Formula, Symmetry, System, Method, Remark, Computed band gap [eV], experiment
MgCdZn3Se5, Imm2, -, BLYP, -, 1.38, -
zinc-blende InSb, -, "(110)-oriented surface, film thickness 6.9 Å", DFT (PBE), doubtful: the gap is so narrow that the bands may be crossed or inverted, 0.13, "bulk InSb (zincblende, F-43m): band gap 0.17 eV (300 K)"
Hf2Pt2Se7S, -, sheet, HSE06 hybrid DFT, -, 1.36, -
wurtzite GeC, -, "(10-10)-oriented surface, 11.3-Å-thick slab passivated with hydrogen", HSE06@PBE, -, 3.47, -